We ran G0W0@r2SCAN (with r2SCAN's spin-orbit coupling added) on Cl3 Rb1 (space group Pa3̄) and found that its computed min. direct gap (G0W0, incl. SOC) is 5.88 eV and its computed Eg,dir − Eg (G0W0+SOC) is 0.05 eV.